First-principles data

Compound	Case	Theory	Remark	Arrhenius activation energy of the reaction from the adsorbed state (250 °C) [eV]	Log10 of the prefactor of the reaction from the adsorbed state in s⁻¹ (250 °C)	Log10 of the rate constant of the reaction from the adsorbed state in s⁻¹ (250 °C)	Log10 of the reverse rate constant in s⁻¹ (250 °C)	Log10 of the reaction probability per collision (250 °C)
amorphous Si3N4 surface with 4.3 NH2 nm⁻² and 4.3 NH nm⁻²	reaction [C2H3O2]* + Mo(cht)(CO)3 → [C2H3O2]Mo(cht)(CO)2* + CO (Mo(cht)(CO)3 = tricarbonyl(cycloheptatriene)molybdenum) at a full inhibitor layer of acetic acid (bound by AcOH + NH2* → C2H3O2* + NH3; 4.3 per nm²), less one molecule per cell,, in-plane cell area 1.16 nm², pressure of the gas 10 Pa	transition-state theory on r²SCAN+rVV10	not checked against measurements; an unconfirmed saddle; its edge-sharing tetrahedra may be unusually reactive; one patch of a glass that a learned potential made; the slab has a lower form; with estimated vibrations	1.56	12.7	-2.3	6.1	-13.2
a-SiO2 with an OH site density of 4.1 sites/nm²	reaction O-H* + Hf(NMe2)4 → O-Hf(NMe2)3* + HNMe2 (Hf(NMe2)4 = tetrakis(dimethylamido)hafnium) at a full inhibitor layer of trimethoxy(phenyl)silane (bound by SiPh(OMe)3 + H* → SiC8H11O2* + CH4O; 2.1 per nm²), less one molecule per cell,, in-plane cell area 1.45 nm², pressure of the gas 10 Pa	transition-state theory on r²SCAN+rVV10	not checked against measurements; a higher saddle may lie on the way; an unconfirmed saddle; one patch of a glass that a learned potential made; the reference layer relaxed to a lower form; the slab has a lower form; with estimated vibrations	0.15	10.8	9.3	-0.9	-1.2